rev-vdW-DF2 run on BO adsorbed on the Al/Ni-terminated NiAl(110) surface finished: minimum bond length from adsorbed-species boron to surface nickel = 2.01 Å, minimum bond length from adsorbed-species boron to surface aluminum = 2.26 Å, minimum bond length from adsorbed-species oxygen to surface aluminum = 1.95 Å, intramolecular B–O bond length of the adsorbed species = 1.29 Å